| Crystal | Space group | System | Functional | Result |
|---|---|---|---|---|
| film of GdInO3 (11-20) on Sc2O2S (0001) | - | - | r2SCAN+rVV10 | separation work 1.18 J/m2; minimum atom–atom distance between film and substrate 2.05 angstrom; interface dipole Δ -0.439 eV |
| Ga5Mn2 | P4/mbm, no. 127 | - | r²SCAN | modulus of rigidity (G) 60 GPa; elastic modulus (E) 145 GPa |
| Fm-3m ScN(100) on F-43m InAs(100) | - | - | r2SCAN+rVV10 | separation work 0.886 J/m2; minimum atom–atom distance between film and substrate 2.26 angstrom; interface dipole Δ -1.05 eV |
| IrRuEr2 | P4/mmm, no. 123 | - | r²SCAN | formation energy from the elements -0.74 eV/atom |
| film of Hf (0001) on PtGe (101), coincidence cell 2 | - | - | r2SCAN+rVV10 | separation work 4.16 J/m2; minimum atom–atom distance between film and substrate 2.58 angstrom; Φ(Hf) − Φ(PtGe) -0.321 eV |
| film of TaS2 (0001) on TiSi2 (111) (Fddd) | - | - | r2SCAN+rVV10 | separation work 0.785 J/m2; minimum atom–atom distance between film and substrate 2.26 angstrom; Φ(TaS2) − Φ(TiSi2) 1.55 eV |
| TmNi2RuBe2 | Cmmm | (201) surface, no spin | r²SCAN | work function φ 4.04 eV |
| film of K2O (111) on RbTmO2 (0001), coincidence cell 2 | - | - | r2SCAN+rVV10 | separation work 0.701 J/m2; minimum atom–atom distance between film and substrate 2.55 angstrom; interface dipole Δ 1.41 eV |
| film of rhombohedral Al2O3 (0001) on ZnPtF6 (01-12) | - | - | r2SCAN+rVV10 | separation work 0.752 J/m2; minimum atom–atom distance between film and substrate 1.72 angstrom; interface dipole Δ -1.33 eV |
| film of GeS2 (001) on Bi2O2Se (112) | - | - | r2SCAN+rVV10 | separation work 0.320 J/m2; minimum atom–atom distance between film and substrate 3.17 angstrom; interface dipole Δ 0.149 eV |
| film of RbCl (100) on KCl (100) | - | - | r2SCAN+rVV10 | separation work 0.387 J/m2; minimum atom–atom distance between film and substrate 3.18 angstrom; interface dipole Δ -0.150 eV |
| NbW9 | P4/mmm | (105) surface | r²SCAN | surface formation energy 3.44 J/m2 |